{"formula": "amorphous SiO2 surface with an OH density of 4.1 nm⁻²", "case": "reaction O-H* + MoO2Cl2 → O-MoO2Cl* + HCl at a full inhibitor layer of bis(dimethylamino)dimethylsilane (bound by SiMe2(NMe2)2 + H* → SiC4H12N* + C2H7N; 2.1 per nm²), 1.45 nm² supercell", "xc": "rev-vdW-DF2//r²SCAN+rVV10", "remark": "not checked against measurements; one patch of a glass that a learned potential made; the slab has a lower form", "energy of the transition state with respect to the separated reactants [eV]": 0.18, "Ea from the adsorbed state [eV]": 0.93, "reaction energy to the adsorbed products, relative to the separated reactants [eV]": -0.05, "reaction energy between isolated reactants and isolated products [eV]": 0.15}
{"formula": "TiN (100), bare", "case": "reaction Ru(tmm)(CO)3 → Ru(tmm)(CO)2* + CO* (Ru(tmm)(CO)3 = tricarbonyl(trimethylenemethane)ruthenium) at a full inhibitor layer of 3-hexyne (bound by hexyne → C6H9* + ½ H2; 2.8 per nm²), 1.78 nm² supercell", "xc": "r²SCAN+rVV10", "remark": "not checked against measurements; from a constrained structure, not a true saddle", "energy of the transition state with respect to the separated reactants [eV]": 1.07, "transition-state destabilization by the inhibitor (positive if raised), inhibited minus uninhibited surface at their respective best sites [eV]": 1.84}
{"formula": "amorphous TiO2 surface with an OH density of 4.1 nm⁻²", "case": "reaction O-H* + HfCl4 → O-HfCl3* + HCl at a full inhibitor layer of acetylacetone (enol) (bound by Hacac + OH* → C5H7O2* + H2O; 2.0 per nm²), 1.46 nm² supercell", "xc": "rev-vdW-DF2//r²SCAN+rVV10", "remark": "not checked against measurements; one patch of a glass that a learned potential made", "energy of the transition state with respect to the separated reactants [eV]": -0.88, "Ea from the adsorbed state [eV]": 0.73, "transition-state destabilization by the inhibitor (positive if raised), inhibited minus uninhibited surface at their respective best sites [eV]": 0.30, "reaction energy to the adsorbed products, relative to the separated reactants [eV]": -1.21, "reaction energy between isolated reactants and isolated products [eV]": -0.81}
{"formula": "clean Ru(0001) surface", "case": "reaction RuO4 → RuO3* + O* at a full inhibitor layer of 2,2,6,6-tetramethyl-3,5-heptanedione (enol) (bound by Hthd → C11H19O2* + ½ H2; 1.9 per nm²), 1.57 nm² supercell", "xc": "optB88-vdW//r²SCAN+rVV10", "remark": "not checked against measurements; from a constrained structure, not a true saddle; the inhibitors move aside, over an unknown barrier; the top may be a constrained point on the way into the layer", "energy of the transition state with respect to the separated reactants [eV]": -0.88, "transition-state destabilization by the inhibitor (positive if raised), inhibited minus uninhibited surface at their respective best sites [eV]": 3.68}
{"formula": "non-crystalline SiOCN with 11 atom % H (represented by Si40O40N18C10H14)", "case": "reaction Si-C + H2 → Si-H + H-C of one molecule with one Si-C bond, at one 1.98 Å bond picked for a low transition state, with the attacked Si bonded to 2 O, 1 N and 1 C, and the leaving C to 2 H and 2 Si at angles of 97°, 109° and 140° to the bond", "xc": "r²SCAN+rVV10", "remark": "barely checked against measurements; the glass is a bond-switching model; other bonds change too; probably about 0.2 eV too low, to judge by coupled cluster on molecules", "TS energy (relative to the isolated molecule and bare glass) [eV]": 1.67, "activation energy relative to the molecule's lowest-energy state next to the bond [eV]": 1.80}
{"formula": "amorphous Al2O3 surface with an OH density of 7.2 nm⁻²", "case": "reaction O-H* + Mo(MeCp)(CO)2(NO) → O-Mo(CO)2(NO)* + MeCpH (Mo(MeCp)(CO)2(NO) = dicarbonyl(methylcyclopentadienyl)(nitrosyl)molybdenum) at a full inhibitor layer of (dimethylamino)trimethylsilane (bound by SiMe3(NMe2) + H* → SiC3H9* + C2H7N; 2.7 per nm²), less one molecule per cell,, 1.11 nm² supercell", "xc": "optB88-vdW//r²SCAN+rVV10", "remark": "not checked against measurements; an unconfirmed saddle; one patch of a glass that a learned potential made; the slab has a lower form", "energy of the transition state with respect to the separated reactants [eV]": 0.53, "Ea from the adsorbed state [eV]": 1.56, "transition-state destabilization by the inhibitor (positive if raised), inhibited minus uninhibited surface at their respective best sites [eV]": 0.53}
{"formula": "clean W(110) surface", "case": "reaction Mo(CO)6 → Mo(CO)5* + CO* at a full inhibitor layer of acetic acid (bound by AcOH → C2H3O2* + ½ H2; 7.4 per nm²), 1.48 nm² supercell", "xc": "optB88-vdW//r²SCAN+rVV10", "remark": "not checked against measurements; a structure isn't fully relaxed; from a constrained structure, not a true saddle; the inhibitors move aside, over an unknown barrier", "energy of the transition state with respect to the separated reactants [eV]": 5.85, "Ea from the adsorbed state [eV]": 6.33, "transition-state destabilization by the inhibitor (positive if raised), inhibited minus uninhibited surface at their respective best sites [eV]": 10.35}
{"formula": "hydrogenated amorphous silicon nitride (SiN:H) with 20% H (modelled as Si44N62H26)", "case": "reaction Si-N + H2O → Si-OH + H-N of one molecule with one Si-N bond, lowest found in a search over such bonds", "xc": "rev-vdW-DF2 on r²SCAN+rVV10 geometries", "remark": "barely checked against measurements; the glass is a bond-switching model; probably about 0.2 eV too low, to judge by coupled cluster on molecules; includes a lasting rearrangement of the glass", "TS energy (relative to the isolated molecule and bare glass) [eV]": 0.08}
{"formula": "amorphous HfO2 surface with an OH density of 6.7 nm⁻²", "case": "reaction Hf(NMe2)4 → HfC8H24N4(H)* (in which the surface's O-H bond parts, with what it took from the surface in brackets; Hf(NMe2)4 = tetrakis(dimethylamido)hafnium) at a full inhibitor layer of hexafluoroacetylacetone (enol) (bound by Hhfac + OH* → C5HO2F6* + H2O; 2.5 per nm²), 1.19 nm² supercell", "xc": "rev-vdW-DF2//r²SCAN+rVV10", "remark": "not checked against measurements; an unconfirmed saddle; one patch of a glass that a learned potential made", "energy of the transition state with respect to the separated reactants [eV]": 0.44, "Ea from the adsorbed state [eV]": 0.99, "transition-state destabilization by the inhibitor (positive if raised), inhibited minus uninhibited surface at their respective best sites [eV]": 2.32}
{"formula": "clean Mo(110) surface", "case": "reaction [C4H9S]* + Mo(cht)(CO)3 → [C4H9S]Mo(cht)(CO)2* + CO (Mo(cht)(CO)3 = tricarbonyl(cycloheptatriene)molybdenum) at a full inhibitor layer of butanethiol (bound by BuSH → C4H9S* + ½ H2; 5.9 per nm²), 1.54 nm² supercell", "xc": "optB88-vdW//r²SCAN+rVV10", "remark": "not checked against measurements; a higher saddle may lie on the way; a spectator ligand has slipped on or left its metal; from a constrained structure, not a true saddle; the products lie above the transition state", "energy of the transition state with respect to the separated reactants [eV]": 2.32}
{"formula": "clean Cu(100) surface", "case": "reaction HfCl4 → HfCl3* + Cl* at a full inhibitor layer of aniline (bound by aniline → C6H6N* + ½ H2; 3.9 per nm²), less one molecule per cell,, 1.01 nm² supercell", "xc": "r²SCAN+rVV10", "remark": "not checked against measurements", "energy of the transition state with respect to the separated reactants [eV]": -1.11, "Ea from the adsorbed state [eV]": 0.68, "transition-state destabilization by the inhibitor (positive if raised), inhibited minus uninhibited surface at their respective best sites [eV]": 0.25, "reaction energy to the adsorbed products, relative to the separated reactants [eV]": -1.23}
{"formula": "amorphous Si3N4 with 4.3 NH2 and 4.3 NH per nm²", "case": "reaction N-H* + Ru(EtCp)(dmpd) → N-Ru(EtCp)* + Hdmpd (Ru(EtCp)(dmpd) = (2,4-dimethylpentadienyl)(ethylcyclopentadienyl)ruthenium) at a full inhibitor layer of acetic acid (bound by AcOH + NH2* → C2H3O2* + NH3; 4.3 per nm²), less one molecule per cell,, 1.16 nm² cell", "xc": "rev-vdW-DF2//r²SCAN+rVV10", "remark": "not checked against measurements; from a constrained structure, not a true saddle; its edge-sharing tetrahedra may be unusually reactive; one patch of a glass that a learned potential made; the slab has a lower form", "energy of the transition state with respect to the separated reactants [eV]": 2.31, "Ea from the adsorbed state [eV]": 3.22, "transition-state destabilization by the inhibitor (positive if raised), inhibited minus uninhibited surface at their respective best sites [eV]": 1.90}
{"formula": "clean p(2×2)-reconstructed Si(100) surface with asymmetric dimers", "case": "reaction GeCl4 → GeCl3* + Cl*, 1.18 nm² supercell", "xc": "optB88-vdW//r²SCAN+rVV10", "remark": "r2SCAN+rVV10 missed its lab check on barriers; a lower path may exist", "energy of the transition state with respect to the separated reactants [eV]": -0.48}
{"formula": "amorphous Ta2O5 surface with an OH density of 4.7 nm⁻²", "case": "reaction O-H* + MoCl5 → O-MoCl4* + HCl at a full inhibitor layer of (dimethylamino)trimethylsilane (bound by SiMe3(NMe2) + H* → SiC3H9* + C2H7N; 3.9 per nm²), less one molecule per cell,, 1.27 nm² supercell", "xc": "r²SCAN+rVV10", "remark": "not checked against measurements; from a constrained structure, not a true saddle; one patch of a glass that a learned potential made; the slab has a lower form; the true top may be higher", "energy of the transition state with respect to the separated reactants [eV]": 0.74, "Ea from the adsorbed state [eV]": 1.26, "transition-state destabilization by the inhibitor (positive if raised), inhibited minus uninhibited surface at their respective best sites [eV]": 2.88}
{"formula": "methyl-terminated OSG (SiCOH) with Me/Si ≈ 0.67 (Si27C18O45H54 cell)", "case": "reaction Si-CH3 + HCl → Si-Cl + CH4 of one molecule with one Si-CH3 bond, for one representative 1.84 Å Si–C bond, attacked Si coordinated by 3 O and 1 C, leaving C by 3 H and 1 Si, at 111°, 111° and 111° to the breaking bond", "xc": "PBE0-D3(BJ) on r²SCAN+rVV10 geometries", "remark": "barely checked against measurements; the glass is a bond-switching model; probably about 0.2 eV too low, to judge by coupled cluster on molecules", "TS energy (relative to the isolated molecule and bare glass) [eV]": 1.78, "activation energy relative to the molecule's lowest-energy state next to the bond [eV]": 1.99}
{"formula": "amorphous-phase InGaZnO4", "case": "reaction Ga-O + H2 → Ga-H + H-O of one molecule with one Ga-O bond, Ga–O scission at a site chosen as representative, 2.01 Å bond, target Ga bound to 5 O, leaving-group O shared by 2 Ga and 2 Zn at 89°, 106° and 126° to the cleaved bond", "xc": "rev-vdW-DF2 on r²SCAN+rVV10 geometries", "remark": "barely checked against measurements; a learned potential made the glass; other bonds change too; probably about 0.2 eV too low, to judge by coupled cluster on molecules; the search is unsure in glasses with a metal; reducing the cations instead may be far more favourable", "TS energy (relative to the isolated molecule and bare glass) [eV]": 2.07, "activation energy relative to the molecule's lowest-energy state next to the bond [eV]": 0.21}